First-principles data

Within r2SCAN+rVV10, AlO(NO₃) [Pca2₁] is found to have a density of 2.78 g/cm³, an energy above competing phases of 8 meV/atom and a cohesive energy of 4.84 eV/atom.

Within r2SCAN, VMo2N3 [P21/m] (no spin) is found to have an energy of formation of -0.8 eV/atom.

Within r2SCAN, LiY [P6₃/mmc] is found to have a volume of 26 Å³/atom.

Sc₂Mo₃Mn₄Al₃C₆ [P-62m] was studied in r2SCAN, where its largest atomic moment equals 2.51 μB, its magnetisation equals 0.00 T, its size of the spin polarisation at Fermi level equals 0.00 % and its lead of parallel spins over the best other order equals -55 meV per magnetic atom.

V₅Si₃(411) surface [I4/mcm] was studied in r2SCAN, where its surface energy equals 2.6 J/m2.

CaPbTe₂ [R-3m] (no spin) was studied in r2SCAN+rVV10, where its volume equals 33 Å³/atom.

Within r2SCAN, TcNiSi₂ [P4/mmm] is found to have a volume of 12 Å³/atom.

CoBrF [Pmn2₁] was studied in r2SCAN+rVV10, where its net moment equals 0.0 μB/atom.

ZnRuF₇ [C2/m] was studied in r2SCAN+rVV10, where its energy of formation equals -2.2 eV/atom.

Ta₃Mo₁₂Co [Pm-3m] was studied in r2SCAN, where its volume equals 16 Å³/atom.

BaMo₂O₆ [P-1] was studied in r2SCAN, where its energy of formation equals -2.5 eV/atom.

ZnGaON [Pmc2₁] was studied in HSE06, where its calculated least direct gap equals 1.82 eV.

Zr2SbON3 [P-3m1] was studied in r2SCAN, where its net moment equals 0.0 μB/atom.

Within r2SCAN, Y10B14O3 [P-3m1] is found to have a volume of 13 Å³/atom.

Cr₂W₂O₉ [Pmmn] was studied in HSE06, where its calculated least direct gap equals 2.02 eV.

CrWN₂ [Cmcm] was studied in HSE06, where its calculated least direct gap equals 0.34 eV.

Within the RPA on two polymorphs, SbO2 [Pna21] is found to have a correction by the RPA to the energy above the start of 0.0 meV per atom and an energy above the start by the RPA of 0.0 meV per atom.

Within r2SCAN, Ca₄O₃ [P4/nmm] is found to have an energy of formation of -2.7 eV/atom.

Within r2SCAN+DMFT at 300 K with a fixed double counting, Co₂Cu₃ [R-3m] (double counting: fixed, bands: r2scan, kelvin: 300) is found to have a magnetic ions' share of the states at the poorer edge of the gap by DMFT, taken as 0 if there is no gap or a wide band sets it of 0.00 %.

Within r2SCAN, NiPd3Cu4 [Im-3m] is found to have a net moment of 0.1 μB/atom.

Fe₂W₂O₉ [P2₁/m] was studied in r2SCAN, where its volume equals 14 Å³/atom.

Tm₃Fe₄Ge₄ [Immm] was studied in r2SCAN, where its volume equals 17 Å³/atom.

SrLa₂WO₇ [P2₁/c] was studied in HSE06, where its energy of formation equals -3.1 eV/atom.

Within r2SCAN, In₄WO₅ [P2₁/c] is found to have a net moment of 0.0 μB/atom.